First-principles data

With r2SCANh, we obtain for Ag$_{16}$BiGa$_{7}$B$_{8}$S$_{32}$ [I-4] a calculated band gap of 2.12 eV.
Calculations on Nb$_{3}$SiC [Cmcm] with r2SCAN meta-GGA yield a net moment of 0.00 μB per atom.
Calculations on CuCd$_{2}$GaS$_{4}$ [I-4] with r2SCAN meta-GGA yield a shear modulus of 25 GPa and a Young's modulus of 68 GPa.
Calculations on interstitial Cl in Mg2As2O7·2H2O [P21/c] with r2SCAN meta-GGA yield a binding energy of one added Cl atom of -1.73 eV, a volume that one added Cl atom takes up of 18.8 Å³ and a change of the cell's net moment with one Cl atom added of 1 μB.
With r2SCAN meta-GGA, we obtain for TmTa$_{2}$Fe$_{9}$ [R-3m] an energy of formation of -0.07 eV per atom.
With r2SCAN+rVV10, we obtain for BiZnO$_{3}$ [R3] a shear modulus of 38 GPa and a Young's modulus of 104 GPa.
Calculations on CaPt$_{4}$In$_{6}$ [P-6m2] with r2SCAN meta-GGA yield a bulk modulus of 112 GPa.
Calculations on Ba6Mn5O16 [Cmce] with r2SCAN+U yield a net moment of 0.00 μB per atom.
Calculations on KLiO [Cmce] with HSE06 hybrid DFT yield a calculated band gap of 4.13 eV.
With B3LYP, we obtain for Zn$_{15}$SnO$_{16}$ [Cm] (no spin) an energy of formation of -1.60 eV per atom.
Calculations on Ta$_{2}$WB$_{2}$ [P4/mbm] with r2SCAN meta-GGA yield a bulk modulus of 306 GPa.
Calculations on Na$_{2}$Pb$_{3}$S$_{4}$ [C2/m] with HSE06+D3 yield a calculated least direct gap of 1.97 eV, a density of 5.82 g/cm³ and an energy above competing phases of 54 meV/atom.
Calculations on Mg$_{2}$HgSe$_{3}$ [Cmc2$_{1}$] with DD-RSH-CAM with spin-orbit coupling yield a calculated excess of the least direct gap over the band gap by DD-RSH-CAM of 0.00 eV.
Calculations on Ag$_{2}$CuPSe$_{4}$ [I-4] with DD-r2SCANH with spin-orbit coupling yield an excess of the least direct gap over the band gap by DD-r2SCANH of 0.00 eV.
Calculations on PbTi(BO3)2 [R-3] with r2SCAN meta-GGA yield an elongation of the equilibrium shape of 1, a flatness of the equilibrium shape of 1.79, a share of the equilibrium shape on its main form of face of 41 %, a mean surface energy of the equilibrium shape of 0.57 J/m², a formation energy of a 5 nm particle of -2.526 eV per atom and a sphericity of the equilibrium shape of 0.869.
Calculations on the (22-43) surface of Fe8Ga [R-3] with r2SCAN meta-GGA yield a surface energy of 2.31 J/m².
With r2SCAN meta-GGA, we obtain for the (331) surface of D03 Ta$_{3}$W a surface energy of 3.02 J/m².
With r2SCAN meta-GGA, we obtain for LaRh$_{2}$Al$_{2}$ [P4/nmm] a net moment of 0.00 μB per atom.
Calculations on ScInTe$_{3}$ [Cmc2$_{1}$] with vdW-DF-cx yield a volume of 31.9 Å³ per atom.
Calculations on Ba$_{4}$LaAu$_{7}$F$_{32}$ [P1] with r2SCAN meta-GGA yield a bulk modulus of 25 GPa.
With the study of a defect (r2SCAN+rVV10, against HSE06's band edges), we obtain for Cu on Zn's site in MgZnSe2 [P-4m2] a defect's formation energy in mid-gap, under the growth that favours it of 0.43 eV.
Calculations on ScNbGe [P4/nmm] with r2SCAN meta-GGA yield a shear modulus of 44 GPa and a Young's modulus of 117 GPa.
Calculations on the (100) surface of ScCu$_{3}$ [I4/mmm] (slab: large) with r2SCAN meta-GGA yield an adsorption energy of F by r2SCAN of -2.603 eV.
Calculations on CaCd$_{2}$P$_{2}$ [P-3m1] with HSE06 with spin-orbit coupling where it matters, averaged at 300 K, over all directions yield a mean hole mass in HSE06 of 0.57 mₑ.